Q: What does r2SCAN+rVV10 give for the band of the symmetric C-H stretch of CH3 bonded to Si (one mode per cell) at the reacting site after the step SiH3CH3(g) → SiH2CH3* + H* (at an adatom and the nearest rest atom (bare Si and bare Si)) on clean Si(111)-2×2 with adatoms (1.5 nm² cell) (remark: not checked against measurements; this method's intensities are noisy on Si and Ge, and weak ones by twofold or more; the product may have lower forms)?
A: The integrated IR absorption intensity per cell, polarised along the surface normal is 1.5 km/mol.

Q: What does PBEsol give for the band of the antisymmetric C-H stretch of CH3 bonded to C (2 modes per cell) at the reacting site after the step O-H* + Si(nPr)(OMe)3 → O-Si(nPr)(OMe)2* + MeOH on amorphous SiO2 with 4.1 OH/nm² (1.5 nm² cell) (remark: not checked against measurements; one small patch, and a learned potential made the glass; the product may have lower forms)?
A: The integrated IR absorption intensity per cell, polarised along the surface normal is 6.3 km/mol.

Task: estimate the rev-vdW-DF2 result for the band of the antisymmetric N-H stretch of NH2 bonded to Al and Hf (one mode per cell) at the reacting site after the step N-H* + HfCl4 → N-HfCl3* + HCl on AlN(10-10), with one NH2 on each top Al and one H on each top N (0.9 nm² cell) (remark: not checked against measurements; the product may have lower forms).
Answer: integrated IR absorption intensity per cell, polarised along the surface normal 0.0 km/mol

Task: estimate the PBEsol result for the band of the rock of CH3 bonded to Si (mixed with the antisymmetric Si-C stretch of CH3 bonded to Si; the 3rd highest in wavenumber of 3 such; 2 modes per cell) at the reacting site after the step O-H* + SiMe3(NMe2) → O-SiMe3* + HNMe2 on hydroxylated m-ZrO2(-111) with 4.5 bridging OH/nm² (1.3 nm² cell) (remark: not checked against measurements; the product may have lower forms; rough, from few k-points).
Answer: per-cell infrared absorption intensity summed over x and y in the surface plane 3.4 km/mol